According to hybrid DFT (HSE06), SiGe [P3m1] has a calculated lowest direct bandgap of 1.536 eV. Measurements on MgSiO3 (perovskite, Pnma) find a shear modulus of 184 GPa (isotropic aggregate value). Measurements on MgSiO3 (phase not stated) find a Young's modulus of 90 GPa (ceramic). According to MACE-MPA-0 (machine-learned potential), MgSiO3 [C2/m] has a GH of 57.33 GPa and a polycrystalline Young's modulus (Hill) of 154.6 GPa. According to PBE+D3(BJ), zinc substituting for indium in InGaSe₂ (indium gallium selenide) [R3m, No. 160] (sublattice concentration 1/7) has a lattice parameter a of 3.899 angstrom, a c-axis length of 23.82 angstrom, a ⟨d⟩ from the doped site to its 4 NNs of 2.462 angstrom and a per-atom volume change ΔV/V0 of -1.987 %. At the DFT (PBE) level, the (001) surface of SnF₂ (tin fluoride) [P4₁2₁2, No. 92] (10.6 Å thick) shows a mean distance to the closest neighbouring atom of 2.107 angstrom, a z_max − z_min of the slab's atomic positions of 8.336 angstrom and a min. internuclear distance of 2.068 angstrom. According to DFT (r2SCAN), the (100) surface of Os₄Cd₃Si₃ (osmium cadmium silicide) [C2/m, No. 12] (14.0 Å thick) has a mean distance to the closest neighbouring atom of 2.509 angstrom, a z_max − z_min of the slab's atomic positions of 12.57 angstrom and a min. internuclear distance of 2.354 angstrom. At the DFT (PBEsol) level, Pd₃PtTe₄ (palladium platinum telluride) [P3̄m1, No. 164] shows a density of states within about 0.2 eV of the Fermi energy of 0.499 states/eV per atom. At the DFT (r2SCAN) level, the (11-20) surface of InAlPSb [R3m] (4.3 Å film) shows a conduction band minimum below the vacuum level of 3.60 eV. According to PBE+D3, germanium substituting for indium in InAlPAs [R3m, No. 160] (sublattice concentration 1/7) (remark: doubtful: it includes the strain energy of another functional's geometry) has a substitutional energy of 0.87 eV.